DFT results

[rev-vdW-DF2] Ni(CH3NC(CH3)NCH2)(Me-amd) adsorbed on Al-terminated NiAl(100), Me-amd: N,N'-dimethylacetamidinate (remark: some starts fell apart, so it may be short-lived): shortest Ni-Al distance (adsorbate Ni, surface Al) = 2.34 Å, shortest adsorbate-surface Ni-Ni bond length = 2.65 Å, shortest C-Al distance (adsorbate C, surface Al) = 2.04 Å, shortest N-Al distance (adsorbate N, surface Al) = 1.92 Å, longest C–N bond in the adsorbed species = 1.52 Å, longest carbon-carbon bond length in the adsorbate = 1.53 Å